First-principles data

Task: estimate the HISS result for interstitial H near the a-HfO2/a-Al2O3 interface (on the a-HfO2 side, 2.3 Å from interface 2, bonds: 1 O at charge +1, 2 Hf at charge -1) (remark: one site in one model; its depth differs with its charge; the same calculation in HSE06 missed its lab check).
Answer: transition level above valence band of amorphous HfO2 (+1/-1) 4.38 eV

Task: estimate the HSE06 result for interstitial H near the a-HfO2/a-SiO2 interface (on the a-SiO2 side, 0.7 Å from interface 2, bonds: 1 O at charge +1, 1 Hf at charge -1) (remark: one site in one model; a metastable level; the H stays a proton, with its electrons on the stack's own atoms; its depth differs with its charge; this method missed its lab check).
Answer: transition level above valence band of amorphous HfO2 (+1/0) 5.25 eV, transition level below conduction band of amorphous HfO2 (+1/0) 0.30 eV, transition level above valence band of amorphous SiO2 (+1/0) 5.72 eV, transition level below conduction band of amorphous SiO2 (+1/0) 1.75 eV, transition level above valence band of amorphous HfO2 (0/-1) 2.33 eV and transition level below conduction band of amorphous HfO2 (0/-1) 3.23 eV